Calculated properties

| formula | symmetry | functional | result |
|---|---|---|---|
| RhNi$_{6}$Fe$_{3}$ | No. 11 | DFT (r2SCAN) | Rh magnetic moment 0.84 μ_B |
| IrRhFe$_{14}$ | No. 123 | DFT (r2SCAN) | Rh magnetic moment 0.92 μ_B; Ir magnetic moment 0.72 μ_B |